compound & space group & system & theory & result \\
\hline
Co2In2LaY3 & Cm, monoclinic & - & WC & computed band gap 0.00 eV \\
AlSZr3 & Cmcm, orthorhombic & - & r2SCAN+SOC & volume 20.2 Å³/atom \\
Zr2PdCu & P4/mmm & - & HSE06 & density of states within about 0.2 eV of the Fermi level 0.639 states/eV per atom; mean Fermi velocity 4.471 10⁵ m/s \\
InAl3As3P & Amm2 & +3% shear strain between [100] and [001] & HSE06 & computed smallest direct gap 1.797 eV; median energy of the optical transitions 5.212 eV; energy relative to the unstrained cell 3.482 meV/atom; shear stress 1.581 GPa \\